Simulation summary

According to HSE06 on r2SCAN geometries, an O atom (bonded to 3 In; to 4 In without the defect; 2.74 Å from the defect) at an O vacancy (charge +2; the missing O was bonded to 3 In; nearest metals In at 2.5 Å, In at 2.7 Å, In at 2.8 Å, In at 2.9 Å and In at 3.6 Å) in non-crystalline In2O3 (remark: such values missed their lab check; a learned potential made the glass) has a ¹⁷O quadrupolar coupling constant C_Q of 5.42 MHz. According to DFT-r2SCAN, an O atom (bonded to 1 In and 2 Ga at 1.84 to 2.32 Å) in amorphous InGaZnO4 with a low mass density of 4.75 g cm⁻³ (quenched sample no. 4, free of defects) (remark: such values missed their lab check; a learned potential made the glass) has a ¹⁷O quadrupolar coupling constant C_Q of 4.19 MHz and an asymmetry ηQ of the quadrupole coupling tensor of 0.07. At the DFT-r2SCAN level, an O atom (bonded to 2 In and 2 Zn; 3.41 Å from the defect) at an O vacancy (charge 0; the missing O was bonded to 1 In and 3 Zn; nearest metals Zn at 1.7 Å, Zn at 1.9 Å, In at 2.2 Å, Zn at 2.4 Å and Zn at 3.1 Å) in amorphous indium zinc oxide with an atomic In:Zn ratio of 1:3 (remark: such values missed their lab check; a learned potential made the glass; it may ionize in a larger cell) shows a ¹⁷O quadrupolar coupling constant C_Q of 0.85 MHz and an asymmetry ηQ of the quadrupole coupling tensor of 0.71. According to HSE06 on r2SCAN geometries, an O atom (bonded to 1 In, 1 Ga and 1 Zn; 2.78 Å from the defect) at an O vacancy (charge +2; the missing O was bonded to 2 In and 2 Ga; nearest metals Ga at 2.3 Å, In at 2.3 Å, Ga at 2.6 Å, In at 2.6 Å and In at 3.4 Å) in a-InGaZnO (In:Ga:Zn = 4:2:3) (remark: such values missed their lab check; a learned potential made the glass) has a ¹⁷O quadrupolar coupling constant C_Q of 2.76 MHz. At the LAK on r2SCAN geometries level, an O atom (bonded to 3 Ga; 2.90 Å from the defect) at an O vacancy (charge 0; the missing O was bonded to 1 In and 2 Ga; nearest metals Ga at 1.7 Å, Ga at 1.7 Å, In at 2.5 Å, In at 2.9 Å and Ga at 3.2 Å) in amorphous In-Ga oxide (In:Ga = 1:1) (remark: such values missed their lab check; a learned potential made the glass) shows a ¹⁷O quadrupolar coupling constant C_Q of 5.43 MHz. According to HSE06 on r2SCAN geometries, an O atom (bonded to 3 In and 1 Ga; 3.87 Å from the defect) at interstitial H (charge -1; as H on metal; nearest metals In at 1.9 Å, In at 2.0 Å, In at 2.2 Å, Zn at 2.9 Å and Ga at 3.2 Å) in a-InGaZnO (In:Ga:Zn = 2:2:1) (remark: such values missed their lab check; a learned potential made the glass; usually not the lowest form at this charge) has a ¹⁷O quadrupolar coupling constant C_Q of -3.23 MHz. At the DFT-r2SCAN level, an O atom (bonded to 2 Ga; 2.92 Å from the defect) at an O vacancy holding one H (charge +1; as H on metal; the missing O was bonded to 3 Ga; nearest metals Ga at 1.9 Å, Ga at 2.2 Å, Ga at 2.3 Å, Ga at 3.3 Å and Ga at 3.7 Å) in non-crystalline Ga2O3 (remark: such values missed their lab check; a learned potential made the glass) shows a ¹⁷O quadrupolar coupling constant C_Q of -5.48 MHz and an asymmetry ηQ of the quadrupole coupling tensor of 0.77. At the LAK on r2SCAN geometries level, an O atom (bonded to 2 Ga and 1 Zn; to 2 Ga and 2 Zn without the defect; 3.72 Å from the defect) at interstitial H (charge +1; as a hydroxyl; nearest metals Ga at 2.3 Å, Ga at 2.4 Å, Zn at 2.4 Å, Ga at 2.7 Å and Ga at 2.8 Å) in amorphous gallium zinc oxide with an atomic Ga:Zn ratio of 5:1 (remark: such values missed their lab check; a learned potential made the glass) shows a ¹⁷O quadrupolar coupling constant C_Q of -5.30 MHz. According to DFT-r2SCAN, an O atom (bonded to 1 In and 2 Ga; 2.77 Å from the defect) at an O vacancy (charge +2; the missing O was bonded to 3 Ga; nearest metals Ga at 1.7 Å, Ga at 2.1 Å, Ga at 2.2 Å, Ga at 2.4 Å and Ga at 3.2 Å) in amorphous In-Ga oxide (In:Ga = 1:5) (remark: such values missed their lab check; a learned potential made the glass) has a ¹⁷O quadrupolar coupling constant C_Q of 4.12 MHz and an asymmetry ηQ of the quadrupole coupling tensor of 0.63. According to LAK on r2SCAN geometries, an O atom (bonded to 2 In and 1 Ga; 3.03 Å from the defect) at an O vacancy (charge 0; the missing O was bonded to 2 In and 1 Ga; nearest metals In at 1.7 Å, In at 1.7 Å, Ga at 2.6 Å, Ga at 3.1 Å and Ga at 3.3 Å) in amorphous indium gallium oxide with an atomic In:Ga ratio of 2:1 (remark: such values missed their lab check; a learned potential made the glass; it may ionize in a larger cell) has a ¹⁷O quadrupolar coupling constant C_Q of 4.94 MHz. According to HSE06 on r2SCAN geometries, an O atom (bonded to 3 In and 1 Zn; 3.54 Å from the defect) at interstitial H (charge +1; as a hydroxyl; nearest metals In at 2.5 Å, In at 2.6 Å, In at 2.9 Å, In at 3.2 Å and Zn at 3.2 Å) in amorphous indium zinc oxide with an atomic In:Zn ratio of 1:1 (remark: such values missed their lab check; a learned potential made the glass; includes a lasting rearrangement of the glass; the sign means little, as η is near 1) has a ¹⁷O quadrupolar coupling constant C_Q of -2.00 MHz. According to LAK on r2SCAN geometries, an O atom (bonded to 3 In and 1 Zn; 1.64 Å from the defect) at interstitial H (charge -1; as a hydroxyl; nearest metals In at 2.5 Å, In at 2.6 Å, Zn at 2.6 Å, Zn at 2.7 Å and In at 2.9 Å) in amorphous In-Ga-Zn oxide (In:Ga:Zn = 5:1:6) (remark: such values missed their lab check; a learned potential made the glass; it may ionize in a larger cell; metals trap two of the electrons, and in HSE06 such forms are almost never as stable as charge +1; includes a lasting rearrangement of the glass) has a ¹⁷O quadrupolar coupling constant C_Q of -1.43 MHz. According to DFT-r2SCAN, an O atom (bonded to 1 In and 3 Zn at 1.94 to 2.19 Å) in amorphous indium zinc oxide with an atomic In:Zn ratio of 1:5 (quenched sample no. 2, free of defects) (remark: such values missed their lab check; a learned potential made the glass) has a ¹⁷O quadrupolar coupling constant C_Q of -3.21 MHz and an asymmetry ηQ of the quadrupole coupling tensor of 0.84. At the LAK on r2SCAN geometries level, an O atom (bonded to 2 In and 1 Ga; 3.49 Å from the defect) at interstitial H (charge -1; as H on metal; nearest metals Zn at 1.5 Å, In at 2.0 Å, In at 3.3 Å, Zn at 3.6 Å and In at 3.7 Å) in a-InGaZnO (In:Ga:Zn = 1:1:2) (remark: such values missed their lab check; a learned potential made the glass; usually not the lowest form at this charge; includes a lasting rearrangement of the glass) shows a ¹⁷O quadrupolar coupling constant C_Q of 4.88 MHz. At the LAK on r2SCAN geometries level, an O atom (bonded to 2 In and 1 Ga; 3.03 Å from the defect) at an O vacancy (charge 0; the missing O was bonded to 2 In, 1 Ga and 1 Zn; nearest metals In at 1.4 Å, Ga at 1.6 Å, In at 2.5 Å, Zn at 2.6 Å and Ga at 3.7 Å) in a-InGaZnO (In:Ga:Zn = 1:3:2) (remark: such values missed their lab check; a learned potential made the glass) shows a ¹⁷O quadrupolar coupling constant C_Q of 4.08 MHz. According to r2SCAN with semicore states, an O atom (bonded to 1 In, 1 Ga and 1 Zn at 1.83 to 2.07 Å) in amorphous In-Ga-Zn oxide (In:Ga:Zn = 3:1:2) (defect-free, quenched sample 1) (remark: such values missed their lab check; a learned potential made the glass) has a ¹⁷O quadrupolar coupling constant C_Q of 4.95 MHz. According to HSE06 on r2SCAN geometries, an O atom (bonded to 1 Ga and 3 Zn; 2.85 Å from the defect) at interstitial H (charge -1; as H on metal; nearest metals Ga at 1.6 Å, Zn at 2.6 Å, Zn at 2.9 Å, Zn at 3.0 Å and Zn at 3.0 Å) in amorphous In-Ga-Zn oxide (In:Ga:Zn = 1:1:4) (remark: such values missed their lab check; a learned potential made the glass; usually not the lowest form at this charge) has a ¹⁷O quadrupolar coupling constant C_Q of 3.61 MHz. According to LAK on r2SCAN geometries, an O atom (bonded to 1 In and 3 Zn; 3.09 Å from the defect) at an O vacancy holding one H (charge +1; as H on metal; the missing O was bonded to 1 Ga and 3 Zn; nearest metals Zn at 1.7 Å, Zn at 1.9 Å, Zn at 2.2 Å, Ga at 2.9 Å and Zn at 2.9 Å) in a-InGaZnO (In:Ga:Zn = 1:3:6) (remark: such values missed their lab check; a learned potential made the glass; the sign means little, as η is near 1) has a ¹⁷O quadrupolar coupling constant C_Q of -1.72 MHz. At the LAK on r2SCAN geometries level, an O atom (bonded to 1 In, 1 Ga and 1 Zn; 3.52 Å from the defect) at interstitial H (charge -1; as a hydroxyl; nearest metals Zn at 2.3 Å, In at 2.5 Å, Ga at 2.6 Å, In at 2.8 Å and In at 3.4 Å) in a-InGaZnO (In:Ga:Zn = 3:2:1) (remark: such values missed their lab check; a learned potential made the glass; it may ionize in a larger cell; metals trap two of the electrons, and in HSE06 such forms are almost never as stable as charge +1) shows a ¹⁷O quadrupolar coupling constant C_Q of -4.95 MHz. At the DFT-r2SCAN level, an O atom (bonded to 2 In and 1 Ga; 2.72 Å from the defect) at interstitial H (charge -1; as H on metal; nearest metals In at 1.8 Å, In at 1.9 Å, Zn at 3.1 Å, In at 3.3 Å and Ga at 3.3 Å) in amorphous In-Ga-Zn oxide (In:Ga:Zn = 4:1:1) (remark: such values missed their lab check; a learned potential made the glass; usually not the lowest form at this charge) shows a ¹⁷O quadrupolar coupling constant C_Q of 3.69 MHz and an asymmetry ηQ of the quadrupole coupling tensor of 0.33. At the LAK on r2SCAN geometries level, an O atom (bonded to 3 In; 2.94 Å from the defect) at an O vacancy (charge +2; the missing O was bonded to 3 In; nearest metals In at 2.3 Å, In at 2.5 Å, In at 3.0 Å, In at 3.2 Å and In at 3.5 Å) in a-InGaZnO (In:Ga:Zn = 10:1:1) (remark: such values missed their lab check; a learned potential made the glass) shows a ¹⁷O quadrupolar coupling constant C_Q of 4.83 MHz. According to r2SCAN with semicore states, an O atom (bonded to 4 In and 1 Zn at 2.03 to 2.58 Å) in amorphous indium zinc oxide with an atomic In:Zn ratio of 5:1 (quenched sample no. 2, free of defects) (remark: such values missed their lab check; a learned potential made the glass) has a ¹⁷O quadrupolar coupling constant C_Q of -0.77 MHz. According to LAK on r2SCAN geometries, an O atom (bonded to 1 In, 1 Ga and 1 Zn; 2.90 Å from the defect) at an O vacancy holding one H (charge +1; as H on metal; the missing O was bonded to 3 Ga; nearest metals Ga at 1.8 Å, Ga at 2.3 Å, Ga at 2.8 Å, Ga at 3.0 Å and Ga at 3.1 Å) in a-InGaZnO (In:Ga:Zn = 1:4:1) (remark: such values missed their lab check; a learned potential made the glass) has a ¹⁷O quadrupolar coupling constant C_Q of 5.27 MHz. According to HSE06 on r2SCAN geometries, an O atom (bonded to 1 In and 2 Ga at 1.84 to 2.18 Å) in a-InGaZnO (In:Ga:Zn = 1:2:1) (quenched sample no. 2, free of defects) (remark: such values missed their lab check; a learned potential made the glass) has a ¹⁷O quadrupolar coupling constant C_Q of 5.11 MHz. At the DFT-r2SCAN level, an O atom (bonded to 3 Ga; 3.78 Å from the defect) at interstitial H (charge +1; as a hydroxyl; nearest metals Ga at 2.4 Å, Ga at 2.4 Å, Ga at 2.7 Å, Ga at 2.8 Å and Ga at 3.0 Å) in amorphous indium gallium oxide with an atomic In:Ga ratio of 1:2 (remark: such values missed their lab check; a learned potential made the glass; includes a lasting rearrangement of the glass) shows a ¹⁷O quadrupolar coupling constant C_Q of 5.57 MHz and an asymmetry ηQ of the quadrupole coupling tensor of 0.53. According to HSE06 on r2SCAN geometries, an O atom (bonded to 2 Ga and 2 Zn; 2.68 Å from the defect) at an O vacancy (charge 0; the missing O was bonded to 3 Ga; nearest metals Ga at 1.5 Å, Ga at 1.7 Å, Ga at 2.7 Å, Zn at 3.1 Å and Zn at 3.2 Å) in amorphous gallium zinc oxide with an atomic Ga:Zn ratio of 1:1 (remark: such values missed their lab check; a learned potential made the glass) has a ¹⁷O quadrupolar coupling constant C_Q of -1.83 MHz.